Calculated properties

formula & space group & case & method & result \\
\hline
cobalt ruthenium silicide Co$_3$RuSi$_8$ & Pm$\bar{3}$m & - & MS2 & calculated band gap E$_g$ 0.0 eV \\
Zr$_2$TiS$_3$Se$_3$ & R3 & - & PBE+D3(BJ) & average volume per atom 22 Å3/atom \\
Ga$_3$Al$_3$NP$_5$ & Cm & point defect $\mathrm{Al_{Ga}}^{0}$ (next to 2 N and 2 P), 36 atoms per supercell & GGA-PBE & mean outward displacement of first-shell atoms from the defect site -0.076 Å; largest host-atom relaxation distance 0.120 Å \\
matlockite-type BaFI & P4/nmm & (100) surface, 11.5 Å film & PBE+D3(BJ) & IP 5.1 eV \\